DFT results

AcHfO3 (Pm-3m) by DFT-r2SCAN -> magnetic moment per atom 0.00 μB per atom
GaMg3 (Pm-3m, No. 221) by anisotropic Eliashberg theory in PBEsol -> superconducting transition temperature from anisotropic Eliashberg theory 0.8 K
Mg2OsC6N6 (P-31m, No. 162) by r2SCAN+rVV10 -> formation energy per atom -0.27 eV/atom
V3Y2K3O12 (Ia-3d, No. 230) by DFT-HSE06 -> calculated Eg^dir 5.09 eV
ZnZrTe (P4/nmm) by r2SCAN+D4 -> formation energy per atom -0.50 eV/atom
HgCuSBr (Pmn21, No. 31) by DFT-HSE06 -> calculated Eg^dir 0.36 eV
BaLi2GeSe4 (I-42m, No. 121) by DFT-r2SCAN -> magnetic moment per atom 0.00 μB per atom
NaBBr4 (P21/m, No. 11) by r2SCAN+rVV10 -> minimum optical vibrational frequency -20 cm^-1, top of the phonon spectrum at Γ with the LO–TO correction applied 638 cm^-1